Formula	Case	Theory	Remark	Result
amorphous InGaZnO4 with 6.9 OH per nm²	surface O atom (bonded to In, and to Hf of the adsorbate; 0.2 Å above the adsorbate-free surface's top heavy atom) beside the adsorbed product of the step O-H* + O-HfCl3* → (O)2HfCl2* + HCl (earlier: HfCl4 binds at O-H and loses Cl as HCl), coverage 0.86 per nm²	PBEsol ΔSCF on r²SCAN+rVV10 geometries	its lab check passed, but had no case like this; one small patch, and a learned potential made the glass; the surface is metastable, as it has a lower form; the product may have lower forms	O 1s binding energy (referenced to the vacuum level of the adsorbate-free surface, calibrated to one measured line) 534.70 eV; O 1s CLS relative to the substrate component 0.06 eV
amorphous SiO<sub>2</sub> with 4.1 Si-CH<sub>3</sub> groups/nm²	C atom (in a molecule with no bond to the surface; bonded to 2 H and 2 C; one of 2 alike) of intact adsorbed BuPO3H2, surface concentration Γ = 0.69 nm⁻²	PBEsol ΔSCF on r²SCAN+rVV10 geometries	not checked against measurements; one small patch, and a learned potential made the glass	core-level C 1s binding-energy shift (relative to C bonded to 2 H and 2 C in gaseous BuPO3H2, 1.52 and 1.52 Å from its heavy neighbours) -0.95 eV